DFT results

Compound	System	Theory	Remark	Result
amorphous WO3 with 4.1 OH per nm² (a model of tungsten's native oxide), carrying the product of O-H* + Ru(tmm)(CO)3 → O-Ru(CO)3(tmm·H)*	reaction Ru(CO)3(tmm·H)* + H2 → RuH(CO)3(tmm·H)* + H* (with that H on an atom that held the fragment), A = 1.46 nm² per cell	HSE06-D3(BJ)//r2SCAN+rVV10	not checked against measurements; a product has no bond to the surface, and might desorb; one patch of a glass that a learned potential made; other bonds change too	reaction energy (from the separated reactants to the adsorbed products, with the surface annealed) -0.38 eV
Si-H/NH-terminated β-Si₃N₄(0001) (6.0 and 6.0 nm⁻², respectively)	reaction N-H* + Hf(NMe2)4 → N-Hf(NMe2)3* + HNMe2 (Hf(NMe2)4 = tetrakis(dimethylamido)hafnium), A = 1.50 nm² per cell	optB88-vdW//r2SCAN+rVV10	not checked against measurements	reaction energy (from the separated reactants to the separated products) -0.32 eV; reaction energy (from the separated reactants to the separated products, with the surface annealed) -0.67 eV
bare Cu(111)	reaction Hf(OiPr)4 → Hf(OiPr)3* + OiPr* (Hf(OiPr)4 = tetraisopropoxohafnium) at a full inhibitor layer of acetic acid (bound by AcOH → C2H3O2* + ½ H2; 6.7 per nm²), 1.48 nm² cell	rev-vdW-DF2//r2SCAN+rVV10	not checked against measurements; a product has no bond to the surface, and might desorb; a surface atom is drawn up, over an unknown barrier; the inhibitors move aside, over an unknown barrier	reaction energy (from the separated reactants to the adsorbed products) 0.61 eV
bare W(110)	reaction Si2Cl6 → Si2Cl5* + Cl* at a full inhibitor layer of aniline (bound by aniline → C6H6N* + ½ H2; 2.7 per nm²), 1.48 nm² cell	rev-vdW-DF2//r2SCAN+rVV10	not checked against measurements; the inhibitors move aside, over an unknown barrier	reaction energy (from the separated reactants to the adsorbed products) -0.79 eV
clean TiN(100)	reaction MoCl5 → MoCl4* + Cl* at a full inhibitor layer of pentanenitrile (bound by BuCN → C5H8N* + ½ H2; 2.8 per nm²), less one molecule per cell,, A = 1.78 nm² per cell	optB88-vdW//r2SCAN+rVV10	not checked against measurements; its electronic state is in doubt	reaction energy (from the separated reactants to the adsorbed products) -5.22 eV
amorphous HfO₂ with 6.7 OH/nm²	reaction O-[C3H9Si]* + LaCp3 → O-La(C5H5)2* + [C3H9Si]C5H5 (LaCp3 = tris(cyclopentadienyl)lanthanum) at a full inhibitor layer of (dimethylamino)trimethylsilane (bound by SiMe3(NMe2) + H* → SiC3H9* + C2H7N; 2.5 per nm²), less one molecule per cell,, A = 1.19 nm² per cell	r2SCAN+rVV10	not checked against measurements; one patch of a glass that a learned potential made	reaction energy (from the separated reactants to the adsorbed products) -0.31 eV; reaction energy (from the separated reactants to the separated products) 0.19 eV
amorphous InGaZnO4 with 6.9 OH per nm²	reaction [C6H5N]H* + Ru(EtCp)2 → [C6H5N]Ru(EtCp)* + EtCpH (Ru(EtCp)2 = bis(ethylcyclopentadienyl)ruthenium) at a full inhibitor layer of aniline (bound by aniline + OH* → C6H6N* + H2O; 4.3 per nm²), less one molecule per cell,, 1.16 nm² cell	HSE06-D3(BJ)//r2SCAN+rVV10	not checked against measurements; one patch of a glass that a learned potential made; the slab has a lower form	reaction energy (from the separated reactants to the adsorbed products) 2.73 eV; reaction energy (from the separated reactants to the separated products) 2.76 eV
unpassivated a-Al₂O₃ slab without adsorbates	reaction [C6H6N]* + HfCl4 → Cl* + [C6H6N]HfCl3 at a full inhibitor layer of aniline (bound by aniline → C6H6N* + H*; 2.7 per nm²), less one molecule per cell,, A = 1.11 nm² per cell	ωB97M-V//r2SCAN+rVV10	not checked against measurements; one patch of a glass that a learned potential made	reaction energy (from the separated reactants to the separated products) 0.37 eV
AlN(0001), with NH2 on three in four of the top Al atoms and NH3 on the rest, carrying the product of Mo(cht)(CO)3 → Mo(cht)(CO)2* + CO	reaction Mo(cht)(CO)2* + H2 → Mo(cht)(CO)2(H2) (which leaves the surface), A = 1.00 nm² per cell	HSE06-D3(BJ)//r2SCAN+rVV10	not checked against measurements; the polar slab has an unscreened field	reaction energy (from the separated reactants to the separated products) 0.49 eV
bare Ta(110)	reaction Hf(NMe2)4 → HfC6H18N3* + C2H5N* + H* (in which further bonds part too; Hf(NMe2)4 = tetrakis(dimethylamido)hafnium), 1.23 nm² cell	optB88-vdW//r2SCAN+rVV10	not checked against measurements	reaction energy (from the separated reactants to the adsorbed products) -4.44 eV
distorted bare cubic TaN(100) surface	reaction HfCp(NMe2)3 → C11H22HfN3* + H* (by C-H scission, on the surface's metal atoms; HfCp(NMe2)3 = (cyclopentadienyl)tris(dimethylamido)hafnium), A = 1.54 nm² per cell	r2SCAN+rVV10	not checked against measurements; a structure isn't fully relaxed; the ideal slab's distortion is peculiar to this cell	reaction energy (from the separated reactants to the adsorbed products) -4.40 eV
bare Ru(0001)	reaction C8H17S* + H2 → OctSH + H* at a full inhibitor layer of 1-octanethiol (bound by OctSH → C8H17S* + ½ H2; 5.7 per nm²), 1.57 nm² cell	RPBE//r2SCAN+rVV10	r2SCAN+rVV10 missed its lab check on layers' densities and losses	reaction energy (from the separated reactants to the adsorbed products) 0.92 eV; reaction energy (from the separated reactants to the separated products) -0.23 eV; desorption energy of the gaseous product -1.15 eV